Computed values

At the RPBE level, Mn segregant at the coincidence interface between Cu(111) and β-Si3N4(0001) (one solute atom per 0.50 nm², with Si3N4 strained -0.3% and -0.3% to fit a 9:1 surface-cell match at 0° rotation) (remark: the same calculation in r2SCAN missed its lab check; an idealized interface, with no sites tried inside the Si3N4; the conductor would break within itself first; the fracture surfaces are metastable) shows a Rice-Wang embrittlement energy per solute atom, signed negative for embrittlers and positive for cohesion enhancers, solute ending up on the Cu fracture surface of 0.56 eV.